Al6As5Sb [Pmm2], on the lattice of Ga6As5Sb / r²SCAN / average nearest-neighbor distance ⟨dNN⟩ 2.468 angstrom / mean distance d_avg of the 4 nearest atoms from the Al site 2.489 angstrom
Ga-Zn compound Ga2Zn [C2/m] / HISS+SOC / computed energy band gap 0.00 eV
Ga3AlN3Sb [Amm2] / SCAN / computed energy band gap 0.00 eV
In4P2AsSb [P3m1] / HSE06 / V/N 28.6 Å^3/atom
chromium sulfide CrS [P63/mmc] / MACE-MPA-0 (machine-learned potential) (remark: not the ground state) / minimum optical phonon frequency ω_min at the Γ point (imaginary modes negative) 91.67 1/cm
BeZn3SeTeS2 [Pmm2] / r2SCAN+D3(BJ) / CBM effective mass 0.26 m_0
ordered Ba2Mg0.5Cd0.5 [P4/mmm] / HSE06 / minimum optical phonon frequency ω_min at the Γ point (imaginary modes negative) 25.10 1/cm
ordered In0.75Al0.25N [R3m] / HSE06 / V/N 14.2 Å^3/atom
Ag2GeS2Te [Imm2] / PET-OMat-S (machine-learned potential) / minimum optical phonon frequency ω_min at the Γ point (imaginary modes negative) 39.20 1/cm / κl,avg (300 K) 0.614 W m⁻¹ K⁻¹ / directionally averaged lattice thermal conductivity at 300 K without isotope scattering 0.616 W m⁻¹ K⁻¹
CdHg2ZnTeS3 [Cm] / r²SCAN / formation energy per atom -0.45 eV atom⁻¹
BTe [Fmm2] / rev-vdW-DF2 / V/N 21.1 Å^3/atom
SrPbHf2S4O2 [Imm2] / MACE-MPA-0 (machine-learned potential) / maximum zone-centre vibrational frequency of the computational cell 648.1 1/cm